DFT results

Q: What does DFT-HSE06 give for TaCoBa2O6 (I4/mmm)?
A: The calculated electronic band gap is 2.60 eV.

Task: estimate the DFT-r2SCAN result for TiZr2Mg (P4/mmm).
Answer: calculated electronic band gap 0.00 eV

Task: estimate the r2SCAN+rVV10 result for Ce2TeS2 (P-3m1).
Answer: calculated electronic band gap 0.48 eV

Q: What does DFT-r2SCAN give for Ni2MgP2 (I4/mmm)?
A: The calculated electronic band gap is 0.00 eV.